DFT results

Q: What does rev-vdW-DF2 give for WVSTe3 in P3m1 (spins ferromagnetic)?
A: The density of states within about 0.4 eV of the Fermi level is 0.445 states/eV per atom, the spin polarisation near the Fermi level is -11.49 % and the largest spin moment on one atom is 0.762 μB.